Calculated properties

YWN$_{3}$ (C2/c, monoclinic) by r²SCAN → shortest W–N bond length 1.78 angstrom, shortest Y–N bond length 2.28 angstrom
C9H6EuN3O7 (P-1) by r2SCAN+rVV10 → shortest O–H bond length 0.98 angstrom, shortest N–H bond length 1.03 angstrom, shortest C–H bond length 1.08 angstrom, shortest C–O bond length 1.25 angstrom, shortest C–N bond length 1.31 angstrom, C–C nearest-neighbor distance 1.38 angstrom
BaScP (P4/nmm, tetragonal) by r2SCAN+rVV10 → shortest Sc–P bond length 2.68 angstrom, shortest Ba–P bond length 3.39 angstrom
α-SnSe (Pnma) by r2SCAN+rVV10 → shortest Sn–Se bond length 2.76 angstrom